Computed values

With rev-vdW-DF2, we obtain for CHCHCHC adsorbed on Ir(100) a d_min(C–Ir), adsorbate C to surface Ir of 2.06 Å, a longest carbon-carbon bond length in the adsorbate of 1.49 Å and a largest C-H bond length inside the adsorbate of 1.10 Å.